Simulation summary

| crystal | case | theory | remark | E(TS) − E(adsorbed reactants) [eV] | TS energy relative to isolated reactants [eV] | ΔE‡_rev [eV] |
|---|---|---|---|---|---|---|
| α-quartz SiO₂ (10-10) slab, vicinal silanol coverage 7.6 nm⁻² | etch step (*O)2SiF2 + HF(g) → (*O)SiF3 + *OH (HF breaking the Si-O back bond; once the site has reacted with 1 HF), 1.31 nm² supercell | r²SCAN+rVV10 | this method missed its lab check on barriers | 1.52 | 0.76 | 1.13 |